Relaxed structures from a DFT study of MgZnO2 (Pmc21) with In on 6.25% of the Mg sites (1.3×10²¹ cm⁻³); ordered alloy, periodic array of neutral dopants, at the undoped r2SCAN lattice

They can include metastable forms, forms that only their symmetry keeps from distorting, and reference structures, such as a clean host or a free molecule. Many lattices were held, and may come from another functional.

A doped cell (1 In, 15 Mg, 32 O and 16 Zn atoms), relaxed in r2SCAN on the undoped crystal's lattice:
64
Lattice="6.5291 5.614 5.1527 -6.5291 -5.614 5.1527 6.5291 -5.614 -5.1527" pbc="T T T"
Zn 4.87 -3.729 -2.507
Zn 8.189 -3.728 -2.507
O 3.254 -4.709 -1.966
O 6.529 -4.698 -2.002
In 0 -10.279 0.007
Zn 1.653 -7.423 -0.014
Mg 0.001 -4.659 0.003
Mg 3.267 -4.667 -0.003
Mg 6.53 -4.657 -0.014
Zn 1.674 -1.915 -0.012
Zn 4.905 -1.851 0
Zn 8.155 -1.85 0.001
O 1.726 -9.31 0.629
O 0.001 -6.533 0.602
O 3.281 -6.521 0.614
O 1.639 -3.776 0.591
O 4.896 -3.744 0.55
O 8.164 -3.744 0.55
O 3.261 -0.913 0.601
O 6.53 -0.909 0.61
O 9.799 -0.912 0.601
O 0.001 -1.031 0.656
Zn 4.854 -3.722 2.526
Zn 8.206 -3.724 2.525
Mg 0.001 -6.566 2.573
Mg 3.273 -6.568 2.578
Zn -1.629 -3.755 2.577
Zn 1.63 -3.754 2.576
Mg 0.001 -0.989 2.641
Mg 3.262 -0.956 2.569
Mg 6.53 -0.955 2.576
Mg 9.797 -0.956 2.57
Zn 4.905 1.857 2.58
Zn 8.155 1.856 2.579
O 6.53 -4.709 3.06
O -1.634 -7.457 3.167
O 1.635 -7.457 3.168
O -3.27 -4.699 3.183
O 0.001 -4.701 3.181
O 3.271 -4.699 3.181
O -1.648 -1.876 3.167
O 1.649 -1.876 3.167
O 4.896 -1.863 3.157
O 8.163 -1.864 3.157
O 3.276 0.905 3.186
O 6.53 0.908 3.19
Mg -3.218 -4.665 5.146
Mg 0 -4.659 5.149
Mg 3.218 -4.665 5.144
Zn 4.879 -1.807 5.14
Mg 3.263 0.947 5.15
Zn 4.856 3.699 5.141
Zn -1.642 -1.88 5.151
Zn 1.643 -1.881 5.151
O -1.615 -3.754 5.747
O 1.616 -3.754 5.747
O 0 -0.921 5.709
O 4.891 1.838 5.744
O 4.804 -3.695 5.781
O 3.249 -0.907 5.767
Mg 0.001 -1.002 7.666
Mg 3.257 -0.954 7.732
O -1.625 -1.866 8.312
O 1.626 -1.866 8.312
